Formula	System	Theory	Remark	Harmonic normal-mode frequency [cm⁻¹]
α-cristobalite SiO2(101) with a single-silanol density of 4.9 nm⁻²	band of the C-H stretch of CH2 bonded to C and N (the lower in wavenumber of 2 such; one mode per cell) at the reacting site before the step O-Hf(NEtMe)(OH)2* + H2O → O-Hf(OH)3* + HNEtMe (earlier: Hf(NEtMe)4 binds at O-H and loses NEtMe as HNEtMe, then H2O replaces the grafted group's NEtMe with OH, releasing HNEtMe (twice)), cell area 1.6 nm²	PBEsol	such values missed their lab check in r2SCAN+rVV10	2871